DFT results

Within HSE, the (001) surface plane of foordite (Nb2SnO6) (slab thickness = 11.1 Å) is found to have an average nearest-neighbor distance of 1.874 angstrom, a z_max − z_min of the slab's atomic positions of 10.71 angstrom and a closest atom–atom distance of 1.696 angstrom. Within r²SCAN, the (010) surface plane of Pt-Al compound Pt5Al (space group Cmmm) (slab thickness = 17.5 Å) is found to have an average nearest-neighbor distance of 2.686 angstrom, a z_max − z_min of the slab's atomic positions of 15.41 angstrom and a closest atom–atom distance of 2.626 angstrom. Within r²SCAN, the (0001) surface of 9R Li (space group R-3m) (7.4 Å film) is found to have an average nearest-neighbor distance of 2.960 angstrom, a z_max − z_min of the slab's atomic positions of 4.735 angstrom and a closest atom–atom distance of 2.960 angstrom. Within r²SCAN, the (10-10) surface plane of Zr-Rh-Ga compound ZrRhGa (space group P-62m) (slab thickness = 18.7 Å) is found to have an average nearest-neighbor distance of 2.642 angstrom, a z_max − z_min of the slab's atomic positions of 16.98 angstrom and a closest atom–atom distance of 2.572 angstrom. The (100) surface plane of rubidium lithium bromide (RbLiBr2) (space group Immm) (slab thickness = 10.7 Å) was studied in HSE, where its average nearest-neighbor distance equals 2.686 angstrom, its z_max − z_min of the slab's atomic positions equals 8.631 angstrom and its closest atom–atom distance equals 2.393 angstrom. The (101) surface of Au5Cu4Ge (space group P4/mmm) (6.1 Å film) was studied in GGA-PBEsol, where its average nearest-neighbor distance equals 2.533 angstrom, its z_max − z_min of the slab's atomic positions equals 5.491 angstrom and its closest atom–atom distance equals 2.392 angstrom. Within HSE, SnGe4Se2Te3(11-20) surface (space group R3m) (slab thickness = 8.3 Å) is found to have an average nearest-neighbor distance of 2.692 angstrom, a z_max − z_min of the slab's atomic positions of 6.656 angstrom and a closest atom–atom distance of 2.500 angstrom. A (010) film of Ca3Pd (about 10 Å thick, with Sr for the outermost Ca) was studied in GGA-PBEsol, where its average nearest-neighbor distance equals 2.938 angstrom, its z_max − z_min of the atomic positions equals 8.565 angstrom and its substituent–host nearest-neighbor distance in the film equals 3.047 angstrom. The (010) surface of Sc2InN3 (space group C2/c) (9.6 Å film) was studied in r²SCAN, where its average nearest-neighbor distance equals 2.158 angstrom, its z_max − z_min of the slab's atomic positions equals 7.901 angstrom and its closest atom–atom distance equals 2.102 angstrom. Within GGA-PBEsol, a (10-10)-cut slab of Mg-Pd-Ga compound MgPdGa (film thickness ~8 Å, plane indexed on the ordered lattice, Al replacing the outermost Ga atoms) is found to have an average nearest-neighbor distance of 2.601 angstrom, a z_max − z_min of the atomic positions of 6.432 angstrom and a substituent–host nearest-neighbor distance in the film of 2.509 angstrom. The (010) surface plane of Co-Ga compound Co7Ga3 (space group C2/m) (slab thickness = 8.1 Å) was studied in r²SCAN, where its average nearest-neighbor distance equals 2.409 angstrom, its z_max − z_min of the slab's atomic positions equals 6.345 angstrom and its closest atom–atom distance equals 2.351 angstrom. The (11-20) surface plane of lanthanum yttrium selenide (LaY4Se5) (space group R-3m) (slab thickness = 6.1 Å) was studied in r²SCAN, where its average nearest-neighbor distance equals 2.826 angstrom, its z_max − z_min of the slab's atomic positions equals 4.316 angstrom and its closest atom–atom distance equals 2.736 angstrom.